Calculations on delafossite CuGaO2 (R-3m) (+3.38% shear strain between [1-100] and [0001]) with SOGGA11 yield a ΔE vs. the undeformed cell of 1.411 meV atom⁻¹ and a shearing stress of 1.072 GPa.

Calculations on SnSeTe (I2$_1$2$_1$2$_1$) with DFT-LDA (remark: doubtful: it includes the strain energy of another functional's geometry) yield a heat of formation of -0.09 eV atom⁻¹.

With r2SCAN meta-GGA, we obtain for NiAgAl$_5$ (R3m) a N(E) within ~0.2 eV of E$_F$ of 0.392 states/eV per atom.

Calculations on C10H10Br2N2 (P-1) (at 2 GPa) with rVV10 yield a V/N of 10.4 Å3/atom.